Simulation summary

CHf4N3 [Pm-3m, cubic] was studied in MS0, where its ΔE_f equals -1.61 eV/atom.